When ScGa2AlSb4 (C2/m, #12) is calculated with r2SCAN, the average Sc-site bond length (8 nearest neighbors) is 3.012 angstrom.